DFT results

| formula | symmetry | method | remark | Pd2Si–Pd2Ge mixing energy (P-62m endmembers as reference) [meV/atom] |
|---|---|---|---|---|
| Pd6Si2Ge | P-6, #174 | GGA-PBE | doubtful: it includes the strain energy of another functional's geometry | -15.04 |